Computed values

We ran DFT-r2SCAN on H at an interstitial site in amorphous In-Sn-Zn oxide (In:Sn:Zn = 3:1:2 at. ratio) (in charge state +1, bonded as H–O(Zn)(In)2 with O–Zn 1.99 Å and O–In 2.23, 2.26 Å, next O 1.72 Å from H) (remark: a learned potential made the glass; this method's wavenumbers just missed their lab check) and found that its harmonic O-H stretch wavenumber is 3063 cm-1, its O-H bond length is 0.999 Å and its Bader charge of H is 0.61 e.
When interstitial hydrogen in amorphous indium niobium oxide (In:Nb = 5:1) (q = +1, O–H group with O–In = 2.19, 2.22, 2.29 Å and H···O = 1.57 Å to the next O) is calculated with DFT-r2SCAN (remark: a learned potential made the glass; this method's wavenumbers just missed their lab check), the harmonic O-H stretch wavenumber is 2932 cm-1, the O-H bond length is 1.004 Å and the Bader charge of H is 0.63 e.
We ran DFT-r2SCAN on interstitial hydrogen in amorphous indium germanium oxide (In:Ge = 5:1) (q = -1, O–H group with O–In = 2.23, 2.30, 2.37 Å and H···O = 2.46 Å to the next O) (remark: a learned potential made the glass; this method's wavenumbers just missed their lab check) and found that its harmonic O-H stretch wavenumber is 3697 cm-1, its O-H bond length is 0.969 Å and its Bader charge of H is 0.58 e.